* trigonal Sb$_4$TeSe$_3$Cl$_4$ (P3m1, #156), -1.6% equibiaxial strain in (0001): HSE06+D3 computed smallest direct gap 1.698 eV, hole mass (harmonic mean over directions) 1.012 m_e, energy relative to the unstrained cell 2.452 meV/atom, mean in-plane stress, positive in tension -0.816 GPa
* tetragonal Na$_2$La$_2$NCl$_5$ (I4/mmm, #139): PBE0 computed smallest direct gap 1.243 eV